Relaxed structures from a DFT study of an adlayer of atomic Al on Al/Cu-terminated η2-CuAl(001) (axes b < c < a)

They can include metastable forms and reference structures, such as a clean host or a free molecule. Learned potentials proposed many of the starting structures, and made any amorphous part.

A slab (Al61Cu55), relaxed in rev-vdW-DF2 with the first 80 atoms held:
116
Lattice="11.861 0 0 -5.7262 10.3872 0 0 0 27.5" pbc="T T F"
Al 3.222 1.439 6
Cu 5.719 1.651 6.026
Al -0.295 3.516 6
Cu 2.202 3.728 6.026
Al 8.048 5.594 6
Cu -1.315 5.806 6.026
Al 4.531 7.671 6
Cu 7.028 7.883 6.026
Al 1.013 9.749 6
Cu 3.511 9.961 6.026
Al 8.217 1.863 6.053
Al 4.699 3.94 6.053
Al 1.182 6.018 6.053
Al -2.335 8.095 6.053
Al 6.008 10.173 6.053
Cu 1.074 1.818 7.314
Cu 9.417 3.895 7.314
Cu 5.9 5.973 7.314
Cu 2.382 8.05 7.314
Cu -1.135 10.128 7.314
Cu 10.333 1.429 7.399
Cu 6.815 3.507 7.399
Cu 3.298 5.584 7.399
Cu -0.219 7.662 7.399
Cu -3.737 9.739 7.399
Al 5.745 1.694 8.638
Al 2.228 3.772 8.638
Al -1.29 5.849 8.638
Al 7.054 7.926 8.638
Al 3.536 10.004 8.638
Al 2.954 0.985 8.86
Al -0.563 3.063 8.86
Al 7.78 5.14 8.86
Al 4.263 7.217 8.86
Al 0.745 9.295 8.86
Al 0.163 0.276 9.083
Al 8.507 2.353 9.083
Al 4.989 4.431 9.083
Al 1.472 6.508 9.083
Al -2.046 8.586 9.083
Cu 7.436 0.541 10.321
Cu 3.919 2.618 10.321
Cu 0.401 4.696 10.321
Cu -3.116 6.773 10.321
Cu 5.227 8.851 10.321
Cu 4.834 0.152 10.406
Cu 1.317 2.229 10.406
Cu -2.201 4.307 10.406
Cu 6.143 6.384 10.406
Cu 2.625 8.462 10.406
Al 9.552 0.107 11.668
Cu 0.189 0.319 11.694
Al 2.686 0.531 11.72
Al 6.035 2.185 11.668
Cu 8.532 2.397 11.694
Al -0.832 2.608 11.72
Al 2.517 4.262 11.668
Cu 5.015 4.474 11.694
Al 7.512 4.686 11.72
Al -1 6.34 11.668
Cu 1.497 6.551 11.694
Al 3.995 6.763 11.72
Al -4.518 8.417 11.668
Cu -2.02 8.629 11.694
Al 0.477 8.841 11.72
Cu 7.404 0.486 12.982
Cu 3.886 2.564 12.982
Cu 0.369 4.641 12.982
Cu -3.148 6.718 12.982
Cu 5.195 8.796 12.982
Cu 4.802 0.097 13.067
Cu 1.284 2.175 13.067
Cu -2.233 4.252 13.067
Cu 6.111 6.33 13.067
Cu 2.593 8.407 13.067
Al 0.214 0.362 14.305
Al 8.557 2.44 14.305
Al 5.04 4.517 14.305
Al 1.523 6.595 14.305
Al -1.995 8.672 14.305
Al -1.249 5.915 14.525
Al 7.093 7.994 14.535
Al 3.575 10.072 14.525
Al 5.786 1.709 14.579
Al 2.221 3.815 14.579
Al -0.57 3.113 14.733
Al 0.793 9.313 14.733
Al 2.979 1.028 14.769
Al 7.801 5.195 14.752
Al 4.301 7.262 14.752
Cu 4.149 3.008 15.995
Cu 10.246 1.286 16.064
Cu 6.699 3.397 16.058
Cu 3.259 5.429 16.059
Cu -0.302 7.517 16.064
Cu -3.815 9.607 16.087
Cu 7.691 0.99 16.188
Cu 0.672 5.136 16.188
Cu -2.862 7.216 16.174
Cu 5.493 9.287 16.174
Al 0.601 1.025 17.114
Al 8.907 3.067 17.118
Al 1.904 7.204 17.117
Al -1.602 9.329 17.115
Cu -0.486 3.222 17.23
Cu 7.858 5.289 17.248
Cu 4.356 7.358 17.248
Cu 0.847 9.44 17.23
Cu 3.065 1.171 17.306
Al -1.525 5.465 17.297
Al 6.793 7.485 17.281
Al 3.313 9.613 17.296
Al 5.591 1.333 17.493
Al 1.986 3.462 17.493
Al 5.346 5.034 17.496
Al 4.194 3.086 18.831

A slab (Al61Cu55), relaxed in rev-vdW-DF2 with the first 80 atoms held:
116
Lattice="11.861 0 0 -5.7262 10.3872 0 0 0 27.5" pbc="T T F"
Al 3.222 1.439 6
Cu 5.719 1.651 6.026
Al -0.295 3.516 6
Cu 2.202 3.728 6.026
Al 8.048 5.594 6
Cu -1.315 5.806 6.026
Al 4.531 7.671 6
Cu 7.028 7.883 6.026
Al 1.013 9.749 6
Cu 3.511 9.961 6.026
Al 8.217 1.863 6.053
Al 4.699 3.94 6.053
Al 1.182 6.018 6.053
Al -2.335 8.095 6.053
Al 6.008 10.173 6.053
Cu 1.074 1.818 7.314
Cu 9.417 3.895 7.314
Cu 5.9 5.973 7.314
Cu 2.382 8.05 7.314
Cu -1.135 10.128 7.314
Cu 10.333 1.429 7.399
Cu 6.815 3.507 7.399
Cu 3.298 5.584 7.399
Cu -0.219 7.662 7.399
Cu -3.737 9.739 7.399
Al 5.745 1.694 8.638
Al 2.228 3.772 8.638
Al -1.29 5.849 8.638
Al 7.054 7.926 8.638
Al 3.536 10.004 8.638
Al 2.954 0.985 8.86
Al -0.563 3.063 8.86
Al 7.78 5.14 8.86
Al 4.263 7.217 8.86
Al 0.745 9.295 8.86
Al 0.163 0.276 9.083
Al 8.507 2.353 9.083
Al 4.989 4.431 9.083
Al 1.472 6.508 9.083
Al -2.046 8.586 9.083
Cu 7.436 0.541 10.321
Cu 3.919 2.618 10.321
Cu 0.401 4.696 10.321
Cu -3.116 6.773 10.321
Cu 5.227 8.851 10.321
Cu 4.834 0.152 10.406
Cu 1.317 2.229 10.406
Cu -2.201 4.307 10.406
Cu 6.143 6.384 10.406
Cu 2.625 8.462 10.406
Al 9.552 0.107 11.668
Cu 0.189 0.319 11.694
Al 2.686 0.531 11.72
Al 6.035 2.185 11.668
Cu 8.532 2.397 11.694
Al -0.832 2.608 11.72
Al 2.517 4.262 11.668
Cu 5.015 4.474 11.694
Al 7.512 4.686 11.72
Al -1 6.34 11.668
Cu 1.497 6.551 11.694
Al 3.995 6.763 11.72
Al -4.518 8.417 11.668
Cu -2.02 8.629 11.694
Al 0.477 8.841 11.72
Cu 7.404 0.486 12.982
Cu 3.886 2.564 12.982
Cu 0.369 4.641 12.982
Cu -3.148 6.718 12.982
Cu 5.195 8.796 12.982
Cu 4.802 0.097 13.067
Cu 1.284 2.175 13.067
Cu -2.233 4.252 13.067
Cu 6.111 6.33 13.067
Cu 2.593 8.407 13.067
Al 0.214 0.362 14.305
Al 8.557 2.44 14.305
Al 5.04 4.517 14.305
Al 1.523 6.595 14.305
Al -1.995 8.672 14.305
Al 2.26 3.847 14.525
Al -1.244 5.902 14.526
Al 7.078 7.993 14.526
Al 3.587 10.069 14.525
Al 5.767 1.732 14.561
Al 2.981 1.058 14.806
Al -0.535 3.108 14.753
Al 7.811 5.192 14.755
Al 4.289 7.264 14.753
Al 0.796 9.354 14.806
Cu -0.311 7.526 16.047
Cu -3.811 9.593 16.047
Cu 7.685 0.961 16.136
Cu 10.252 1.283 16.085
Cu 4.167 3.039 16.136
Cu 6.739 3.377 16.056
Cu 3.209 5.443 16.085
Cu -2.88 7.174 16.127
Cu 0.664 5.135 16.192
Cu 5.485 9.293 16.192
Al 0.625 0.981 17.125
Al 8.933 3.062 17.123
Al 5.404 5.146 17.123
Al 1.867 7.253 17.125
Cu -0.456 3.207 17.253
Al 2.028 3.36 17.319
Cu 7.869 5.29 17.273
Al -1.514 5.464 17.304
Cu 4.338 7.381 17.253
Al 6.825 7.545 17.305
Al -1.744 9.097 17.331
Al 3.272 9.63 17.319
Cu 3.119 1.084 17.368
Al 5.624 1.489 17.441
Cu 0.753 9.487 17.368
Al 4.775 0.035 19.383

A slab (Al63Cu55), relaxed in rev-vdW-DF2 with the first 80 atoms held:
118
Lattice="11.861 0 0 -5.7262 10.3872 0 0 0 27.5" pbc="T T F"
Al 3.222 1.439 6
Cu 5.719 1.651 6.026
Al -0.295 3.516 6
Cu 2.202 3.728 6.026
Al 8.048 5.594 6
Cu -1.315 5.806 6.026
Al 4.531 7.671 6
Cu 7.028 7.883 6.026
Al 1.013 9.749 6
Cu 3.511 9.961 6.026
Al 8.217 1.863 6.053
Al 4.699 3.94 6.053
Al 1.182 6.018 6.053
Al -2.335 8.095 6.053
Al 6.008 10.173 6.053
Cu 1.074 1.818 7.314
Cu 9.417 3.895 7.314
Cu 5.9 5.973 7.314
Cu 2.382 8.05 7.314
Cu -1.135 10.128 7.314
Cu 10.333 1.429 7.399
Cu 6.815 3.507 7.399
Cu 3.298 5.584 7.399
Cu -0.219 7.662 7.399
Cu -3.737 9.739 7.399
Al 5.745 1.694 8.638
Al 2.228 3.772 8.638
Al -1.29 5.849 8.638
Al 7.054 7.926 8.638
Al 3.536 10.004 8.638
Al 2.954 0.985 8.86
Al -0.563 3.063 8.86
Al 7.78 5.14 8.86
Al 4.263 7.217 8.86
Al 0.745 9.295 8.86
Al 0.163 0.276 9.083
Al 8.507 2.353 9.083
Al 4.989 4.431 9.083
Al 1.472 6.508 9.083
Al -2.046 8.586 9.083
Cu 7.436 0.541 10.321
Cu 3.919 2.618 10.321
Cu 0.401 4.696 10.321
Cu -3.116 6.773 10.321
Cu 5.227 8.851 10.321
Cu 4.834 0.152 10.406
Cu 1.317 2.229 10.406
Cu -2.201 4.307 10.406
Cu 6.143 6.384 10.406
Cu 2.625 8.462 10.406
Al 9.552 0.107 11.668
Cu 0.189 0.319 11.694
Al 2.686 0.531 11.72
Al 6.035 2.185 11.668
Cu 8.532 2.397 11.694
Al -0.832 2.608 11.72
Al 2.517 4.262 11.668
Cu 5.015 4.474 11.694
Al 7.512 4.686 11.72
Al -1 6.34 11.668
Cu 1.497 6.551 11.694
Al 3.995 6.763 11.72
Al -4.518 8.417 11.668
Cu -2.02 8.629 11.694
Al 0.477 8.841 11.72
Cu 7.404 0.486 12.982
Cu 3.886 2.564 12.982
Cu 0.369 4.641 12.982
Cu -3.148 6.718 12.982
Cu 5.195 8.796 12.982
Cu 4.802 0.097 13.067
Cu 1.284 2.175 13.067
Cu -2.233 4.252 13.067
Cu 6.111 6.33 13.067
Cu 2.593 8.407 13.067
Al 0.214 0.362 14.305
Al 8.557 2.44 14.305
Al 5.04 4.517 14.305
Al 1.523 6.595 14.305
Al -1.995 8.672 14.305
Al 5.796 1.718 14.548
Al 2.251 3.811 14.525
Al -1.293 5.906 14.548
Al 7.098 7.996 14.527
Al 3.576 10.076 14.528
Al 7.778 5.195 14.723
Al 0.795 9.319 14.723
Al 2.984 1.014 14.773
Al -0.553 3.103 14.773
Al 4.298 7.277 14.804
Cu 4.165 3.009 16.038
Cu 6.733 3.359 16.04
Cu 0.625 5.1 16.038
Cu 3.21 5.435 16.026
Cu -0.309 7.518 16.04
Cu 10.257 1.28 16.085
Cu -3.831 9.6 16.085
Cu 7.708 0.966 16.183
Cu -2.875 7.216 16.183
Cu 5.462 9.247 16.203
Al 8.927 3.073 17.125
Al -1.618 9.301 17.125
Al 0.575 0.974 17.18
Cu 7.858 5.277 17.217
Cu 0.828 9.429 17.217
Cu 3.057 1.138 17.334
Cu -0.479 3.227 17.334
Al 5.413 5.012 17.338
Al 1.776 7.16 17.338
Al 6.777 7.467 17.292
Al 3.267 9.54 17.292
Al 5.596 1.297 17.418
Al 1.976 3.346 17.356
Al -1.566 5.527 17.418
Cu 4.304 7.287 17.379
Al 4.185 2.963 18.839
Al 0.575 5.095 18.839
Al 3.22 5.452 18.821

A slab (Al63Cu55), relaxed in rev-vdW-DF2 with the first 80 atoms held:
118
Lattice="11.861 0 0 -5.7262 10.3872 0 0 0 27.5" pbc="T T F"
Al 3.222 1.439 6
Cu 5.719 1.651 6.026
Al -0.295 3.516 6
Cu 2.202 3.728 6.026
Al 8.048 5.594 6
Cu -1.315 5.806 6.026
Al 4.531 7.671 6
Cu 7.028 7.883 6.026
Al 1.013 9.749 6
Cu 3.511 9.961 6.026
Al 8.217 1.863 6.053
Al 4.699 3.94 6.053
Al 1.182 6.018 6.053
Al -2.335 8.095 6.053
Al 6.008 10.173 6.053
Cu 1.074 1.818 7.314
Cu 9.417 3.895 7.314
Cu 5.9 5.973 7.314
Cu 2.382 8.05 7.314
Cu -1.135 10.128 7.314
Cu 10.333 1.429 7.399
Cu 6.815 3.507 7.399
Cu 3.298 5.584 7.399
Cu -0.219 7.662 7.399
Cu -3.737 9.739 7.399
Al 5.745 1.694 8.638
Al 2.228 3.772 8.638
Al -1.29 5.849 8.638
Al 7.054 7.926 8.638
Al 3.536 10.004 8.638
Al 2.954 0.985 8.86
Al -0.563 3.063 8.86
Al 7.78 5.14 8.86
Al 4.263 7.217 8.86
Al 0.745 9.295 8.86
Al 0.163 0.276 9.083
Al 8.507 2.353 9.083
Al 4.989 4.431 9.083
Al 1.472 6.508 9.083
Al -2.046 8.586 9.083
Cu 7.436 0.541 10.321
Cu 3.919 2.618 10.321
Cu 0.401 4.696 10.321
Cu -3.116 6.773 10.321
Cu 5.227 8.851 10.321
Cu 4.834 0.152 10.406
Cu 1.317 2.229 10.406
Cu -2.201 4.307 10.406
Cu 6.143 6.384 10.406
Cu 2.625 8.462 10.406
Al 9.552 0.107 11.668
Cu 0.189 0.319 11.694
Al 2.686 0.531 11.72
Al 6.035 2.185 11.668
Cu 8.532 2.397 11.694
Al -0.832 2.608 11.72
Al 2.517 4.262 11.668
Cu 5.015 4.474 11.694
Al 7.512 4.686 11.72
Al -1 6.34 11.668
Cu 1.497 6.551 11.694
Al 3.995 6.763 11.72
Al -4.518 8.417 11.668
Cu -2.02 8.629 11.694
Al 0.477 8.841 11.72
Cu 7.404 0.486 12.982
Cu 3.886 2.564 12.982
Cu 0.369 4.641 12.982
Cu -3.148 6.718 12.982
Cu 5.195 8.796 12.982
Cu 4.802 0.097 13.067
Cu 1.284 2.175 13.067
Cu -2.233 4.252 13.067
Cu 6.111 6.33 13.067
Cu 2.593 8.407 13.067
Al 0.214 0.362 14.305
Al 8.557 2.44 14.305
Al 5.04 4.517 14.305
Al 1.523 6.595 14.305
Al -1.995 8.672 14.305
Al 2.266 3.797 14.544
Al -1.263 5.904 14.535
Al 7.096 7.998 14.514
Al 3.574 10.082 14.527
Al 5.762 1.7 14.586
Al 2.971 0.996 14.718
Al 0.798 9.313 14.722
Al -0.554 3.113 14.77
Al 7.797 5.208 14.773
Al 4.296 7.282 14.792
Cu 6.739 3.378 15.965
Cu 0.653 5.091 16.036
Cu 3.206 5.444 16.019
Cu -0.31 7.52 16.034
Cu 10.252 1.294 16.086
Cu 4.196 3.018 16.119
Cu -3.829 9.574 16.07
Cu 7.68 0.987 16.157
Cu -2.879 7.181 16.196
Cu 5.459 9.269 16.186
Al 0.609 1 17.126
Al -1.614 9.289 17.136
Cu 3.07 1.1 17.205
Cu 0.812 9.463 17.197
Al 8.932 2.993 17.308
Cu -0.439 3.232 17.31
Al 5.371 5.079 17.331
Cu 7.842 5.24 17.344
Al 1.776 7.196 17.348
Al 6.779 7.487 17.291
Al 3.261 9.596 17.302
Al 2.106 3.349 17.443
Al -1.557 5.479 17.395
Cu 4.296 7.343 17.352
Al 5.558 1.374 17.55
Al 6.748 3.378 18.82
Al 0.655 5.13 18.778
Al 3.253 5.479 18.832

A slab (Al65Cu55), relaxed in rev-vdW-DF2 with the first 80 atoms held:
120
Lattice="11.861 0 0 -5.7262 10.3872 0 0 0 27.5" pbc="T T F"
Al 3.222 1.439 6
Cu 5.719 1.651 6.026
Al -0.295 3.516 6
Cu 2.202 3.728 6.026
Al 8.048 5.594 6
Cu -1.315 5.806 6.026
Al 4.531 7.671 6
Cu 7.028 7.883 6.026
Al 1.013 9.749 6
Cu 3.511 9.961 6.026
Al 8.217 1.863 6.053
Al 4.699 3.94 6.053
Al 1.182 6.018 6.053
Al -2.335 8.095 6.053
Al 6.008 10.173 6.053
Cu 1.074 1.818 7.314
Cu 9.417 3.895 7.314
Cu 5.9 5.973 7.314
Cu 2.382 8.05 7.314
Cu -1.135 10.128 7.314
Cu 10.333 1.429 7.399
Cu 6.815 3.507 7.399
Cu 3.298 5.584 7.399
Cu -0.219 7.662 7.399
Cu -3.737 9.739 7.399
Al 5.745 1.694 8.638
Al 2.228 3.772 8.638
Al -1.29 5.849 8.638
Al 7.054 7.926 8.638
Al 3.536 10.004 8.638
Al 2.954 0.985 8.86
Al -0.563 3.063 8.86
Al 7.78 5.14 8.86
Al 4.263 7.217 8.86
Al 0.745 9.295 8.86
Al 0.163 0.276 9.083
Al 8.507 2.353 9.083
Al 4.989 4.431 9.083
Al 1.472 6.508 9.083
Al -2.046 8.586 9.083
Cu 7.436 0.541 10.321
Cu 3.919 2.618 10.321
Cu 0.401 4.696 10.321
Cu -3.116 6.773 10.321
Cu 5.227 8.851 10.321
Cu 4.834 0.152 10.406
Cu 1.317 2.229 10.406
Cu -2.201 4.307 10.406
Cu 6.143 6.384 10.406
Cu 2.625 8.462 10.406
Al 9.552 0.107 11.668
Cu 0.189 0.319 11.694
Al 2.686 0.531 11.72
Al 6.035 2.185 11.668
Cu 8.532 2.397 11.694
Al -0.832 2.608 11.72
Al 2.517 4.262 11.668
Cu 5.015 4.474 11.694
Al 7.512 4.686 11.72
Al -1 6.34 11.668
Cu 1.497 6.551 11.694
Al 3.995 6.763 11.72
Al -4.518 8.417 11.668
Cu -2.02 8.629 11.694
Al 0.477 8.841 11.72
Cu 7.404 0.486 12.982
Cu 3.886 2.564 12.982
Cu 0.369 4.641 12.982
Cu -3.148 6.718 12.982
Cu 5.195 8.796 12.982
Cu 4.802 0.097 13.067
Cu 1.284 2.175 13.067
Cu -2.233 4.252 13.067
Cu 6.111 6.33 13.067
Cu 2.593 8.407 13.067
Al 0.214 0.362 14.305
Al 8.557 2.44 14.305
Al 5.04 4.517 14.305
Al 1.523 6.595 14.305
Al -1.995 8.672 14.305
Al 5.769 1.727 14.516
Al 2.245 3.808 14.516
Al -1.29 5.918 14.538
Al 7.106 8.014 14.51
Al 3.596 10.037 14.538
Al 2.969 1.01 14.783
Al -0.566 3.105 14.752
Al 7.782 5.212 14.787
Al 4.325 7.254 14.787
Al 0.783 9.313 14.752
Cu 7.692 0.913 16.011
Cu 6.75 3.331 16
Cu 0.603 5.1 16.011
Cu 3.176 5.441 16
Cu 10.262 1.268 16.072
Cu 4.153 3.016 16.066
Cu -0.327 7.521 16.072
Cu -3.825 9.589 16.088
Cu -2.895 7.175 16.208
Cu 5.472 9.239 16.208
Al 0.574 0.963 17.194
Al -1.643 9.278 17.194
Al 5.512 1.269 17.333
Al 8.952 2.952 17.331
Cu -0.471 3.217 17.298
Al 1.968 3.362 17.333
Al 5.348 5.038 17.262
Al 1.781 7.187 17.33
Al 6.767 7.441 17.28
Cu 0.835 9.45 17.298
Cu 3.044 1.138 17.375
Cu 7.807 5.192 17.37
Al -1.618 5.456 17.413
Cu 4.295 7.266 17.37
Al 3.35 9.527 17.412
Al 7.745 0.894 18.776
Al 6.776 3.346 18.829
Al 0.561 5.138 18.776
Al 3.177 5.472 18.829
Al 4.102 2.929 18.933

A slab (Al65Cu55), relaxed in rev-vdW-DF2 with the first 80 atoms held:
120
Lattice="11.861 0 0 -5.7262 10.3872 0 0 0 27.5" pbc="T T F"
Al 3.222 1.439 6
Cu 5.719 1.651 6.026
Al -0.295 3.516 6
Cu 2.202 3.728 6.026
Al 8.048 5.594 6
Cu -1.315 5.806 6.026
Al 4.531 7.671 6
Cu 7.028 7.883 6.026
Al 1.013 9.749 6
Cu 3.511 9.961 6.026
Al 8.217 1.863 6.053
Al 4.699 3.94 6.053
Al 1.182 6.018 6.053
Al -2.335 8.095 6.053
Al 6.008 10.173 6.053
Cu 1.074 1.818 7.314
Cu 9.417 3.895 7.314
Cu 5.9 5.973 7.314
Cu 2.382 8.05 7.314
Cu -1.135 10.128 7.314
Cu 10.333 1.429 7.399
Cu 6.815 3.507 7.399
Cu 3.298 5.584 7.399
Cu -0.219 7.662 7.399
Cu -3.737 9.739 7.399
Al 5.745 1.694 8.638
Al 2.228 3.772 8.638
Al -1.29 5.849 8.638
Al 7.054 7.926 8.638
Al 3.536 10.004 8.638
Al 2.954 0.985 8.86
Al -0.563 3.063 8.86
Al 7.78 5.14 8.86
Al 4.263 7.217 8.86
Al 0.745 9.295 8.86
Al 0.163 0.276 9.083
Al 8.507 2.353 9.083
Al 4.989 4.431 9.083
Al 1.472 6.508 9.083
Al -2.046 8.586 9.083
Cu 7.436 0.541 10.321
Cu 3.919 2.618 10.321
Cu 0.401 4.696 10.321
Cu -3.116 6.773 10.321
Cu 5.227 8.851 10.321
Cu 4.834 0.152 10.406
Cu 1.317 2.229 10.406
Cu -2.201 4.307 10.406
Cu 6.143 6.384 10.406
Cu 2.625 8.462 10.406
Al 9.552 0.107 11.668
Cu 0.189 0.319 11.694
Al 2.686 0.531 11.72
Al 6.035 2.185 11.668
Cu 8.532 2.397 11.694
Al -0.832 2.608 11.72
Al 2.517 4.262 11.668
Cu 5.015 4.474 11.694
Al 7.512 4.686 11.72
Al -1 6.34 11.668
Cu 1.497 6.551 11.694
Al 3.995 6.763 11.72
Al -4.518 8.417 11.668
Cu -2.02 8.629 11.694
Al 0.477 8.841 11.72
Cu 7.404 0.486 12.982
Cu 3.886 2.564 12.982
Cu 0.369 4.641 12.982
Cu -3.148 6.718 12.982
Cu 5.195 8.796 12.982
Cu 4.802 0.097 13.067
Cu 1.284 2.175 13.067
Cu -2.233 4.252 13.067
Cu 6.111 6.33 13.067
Cu 2.593 8.407 13.067
Al 0.214 0.362 14.305
Al 8.557 2.44 14.305
Al 5.04 4.517 14.305
Al 1.523 6.595 14.305
Al -1.995 8.672 14.305
Al 5.765 1.732 14.542
Al 2.269 3.858 14.493
Al -1.25 5.903 14.547
Al 7.069 7.964 14.538
Al 3.55 10.032 14.545
Al 4.263 7.225 14.697
Al 2.965 1.039 14.775
Al -0.504 3.108 14.778
Al 7.817 5.189 14.798
Al 0.756 9.349 14.767
Cu 10.241 1.282 16.011
Cu 6.711 3.382 16.016
Cu -3.8 9.562 16.025
Cu 7.676 0.967 16.08
Cu 4.144 3.012 16.145
Cu 3.197 5.418 16.062
Cu -2.894 7.154 16.073
Cu -0.297 7.538 16.054
Cu 5.473 9.259 16.095
Cu 0.645 5.112 16.185
Al 1.888 7.239 17.129
Cu 4.323 7.338 17.186
Al 0.556 0.922 17.278
Cu 3.016 1.064 17.334
Al 8.908 3.066 17.261
Cu -0.497 3.175 17.348
Al 1.976 3.327 17.28
Al 5.306 5.113 17.322
Cu 0.884 9.493 17.331
Al 5.445 1.339 17.436
Cu 7.844 5.298 17.417
Al -1.46 5.442 17.434
Al -1.576 9.208 17.39
Al 6.729 7.583 17.451
Al 3.415 9.594 17.452
Al 7.719 1.014 18.781
Al 6.705 3.465 18.833
Al -2.855 7.211 18.794
Al -3.842 9.641 18.826
Al 10.357 1.352 18.855

A slab (Al65Cu55), relaxed in rev-vdW-DF2 with the first 80 atoms held:
120
Lattice="11.861 0 0 -5.7262 10.3872 0 0 0 27.5" pbc="T T F"
Al 3.222 1.439 6
Cu 5.719 1.651 6.026
Al -0.295 3.516 6
Cu 2.202 3.728 6.026
Al 8.048 5.594 6
Cu -1.315 5.806 6.026
Al 4.531 7.671 6
Cu 7.028 7.883 6.026
Al 1.013 9.749 6
Cu 3.511 9.961 6.026
Al 8.217 1.863 6.053
Al 4.699 3.94 6.053
Al 1.182 6.018 6.053
Al -2.335 8.095 6.053
Al 6.008 10.173 6.053
Cu 1.074 1.818 7.314
Cu 9.417 3.895 7.314
Cu 5.9 5.973 7.314
Cu 2.382 8.05 7.314
Cu -1.135 10.128 7.314
Cu 10.333 1.429 7.399
Cu 6.815 3.507 7.399
Cu 3.298 5.584 7.399
Cu -0.219 7.662 7.399
Cu -3.737 9.739 7.399
Al 5.745 1.694 8.638
Al 2.228 3.772 8.638
Al -1.29 5.849 8.638
Al 7.054 7.926 8.638
Al 3.536 10.004 8.638
Al 2.954 0.985 8.86
Al -0.563 3.063 8.86
Al 7.78 5.14 8.86
Al 4.263 7.217 8.86
Al 0.745 9.295 8.86
Al 0.163 0.276 9.083
Al 8.507 2.353 9.083
Al 4.989 4.431 9.083
Al 1.472 6.508 9.083
Al -2.046 8.586 9.083
Cu 7.436 0.541 10.321
Cu 3.919 2.618 10.321
Cu 0.401 4.696 10.321
Cu -3.116 6.773 10.321
Cu 5.227 8.851 10.321
Cu 4.834 0.152 10.406
Cu 1.317 2.229 10.406
Cu -2.201 4.307 10.406
Cu 6.143 6.384 10.406
Cu 2.625 8.462 10.406
Al 9.552 0.107 11.668
Cu 0.189 0.319 11.694
Al 2.686 0.531 11.72
Al 6.035 2.185 11.668
Cu 8.532 2.397 11.694
Al -0.832 2.608 11.72
Al 2.517 4.262 11.668
Cu 5.015 4.474 11.694
Al 7.512 4.686 11.72
Al -1 6.34 11.668
Cu 1.497 6.551 11.694
Al 3.995 6.763 11.72
Al -4.518 8.417 11.668
Cu -2.02 8.629 11.694
Al 0.477 8.841 11.72
Cu 7.404 0.486 12.982
Cu 3.886 2.564 12.982
Cu 0.369 4.641 12.982
Cu -3.148 6.718 12.982
Cu 5.195 8.796 12.982
Cu 4.802 0.097 13.067
Cu 1.284 2.175 13.067
Cu -2.233 4.252 13.067
Cu 6.111 6.33 13.067
Cu 2.593 8.407 13.067
Al 0.214 0.362 14.305
Al 8.557 2.44 14.305
Al 5.04 4.517 14.305
Al 1.523 6.595 14.305
Al -1.995 8.672 14.305
Al 5.783 1.7 14.535
Al 2.243 3.802 14.521
Al -1.281 5.919 14.531
Al 3.591 10.084 14.519
Al 7.087 7.986 14.552
Al 0.79 9.306 14.722
Al 2.975 1.008 14.773
Al -0.552 3.104 14.785
Al 7.801 5.21 14.784
Al 4.291 7.293 14.81
Cu 4.161 2.976 16.036
Cu 6.784 3.324 15.968
Cu 0.607 5.095 16.022
Cu 3.149 5.457 16.021
Cu 7.712 0.936 16.117
Cu 10.243 1.29 16.133
Cu -0.318 7.515 16.07
Cu -3.816 9.598 16.093
Cu -2.885 7.186 16.183
Cu 5.454 9.251 16.174
Al 5.356 5.021 17.017
Al 0.587 0.973 17.176
Al -1.617 9.288 17.181
Cu 0.829 9.436 17.216
Al 1.992 3.368 17.345
Al 3.273 9.551 17.299
Cu 3.079 1.138 17.36
Al 5.64 1.318 17.425
Al 8.901 2.96 17.426
Cu -0.475 3.231 17.358
Cu 7.796 5.277 17.355
Al -1.602 5.47 17.398
Al 1.772 7.175 17.39
Cu 4.344 7.284 17.421
Al 6.855 7.621 17.406
Al 0.577 5.148 18.813
Al 4.129 2.885 18.918
Al 6.767 3.487 18.9
Al 3.26 5.449 18.854
Al 5.927 6.099 19.447
